Computed values

formula & case & theory & remark & O–Si bond length [Å] & length of the O-Si bond to the adsorbed species [Å] \\
\hline
dehydrated amorphous SiO$_2$ with strained, exposed Si sites and 1.4 free OH/nm² & surface O atom (bonded to Si, and to Si of the adsorbate; 2.5 Å below the adsorbate-free surface's top heavy atom) beside reacted trisilylamine (split into H6NSi2 (on Si) and SiH3 (on O)), adsorption density 0.69 nm⁻² & r2SCAN+rVV10 & one small patch, and a learned potential made the glass; the surface is metastable, as it has a lower form; other products may be lower & 1.60 & 1.63 \\